| crystal | symmetry | functional | result |
|---|---|---|---|
| FrRaBi | Pnma | r2SCAN+rVV10 | average Bader volume per Fr atom 50.2 Å3; average Bader volume per Ra atom 39.7 Å3; average Bader volume per Bi atom 68.6 Å3 |
| orthorhombic Au4 Ba2 Ge5 | Fmmm | r2SCAN | width of the hyperbolic frequency range 0.00 eV; average interband ε₂ between 800 and 2500 nm 45 |
| monoclinic C₁₂H₁₁NO₃S₂ | P2₁ | r2SCAN+rVV10 | E_f -0.14 eV atom⁻¹ |
| Pt3GaO8 | R-3m | r2SCAN+rVV10 | net spin moment μS from a spin-orbit calculation 0.84 μB per formula unit |